DFT results

Task: estimate the r2SCAN result for an In atom (bonded to 6 O at 2.09 to 2.63 Å) in a-InGaZnO4 at a low density of 5.24 g/cm³ (defect-free, quenched sample 4) (remark: such values missed their lab check, which had only other elements; a learned potential made the glass).
Answer: indium-115 quadrupolar coupling C_Q -118 MHz and electric field gradient asymmetry parameter 0.67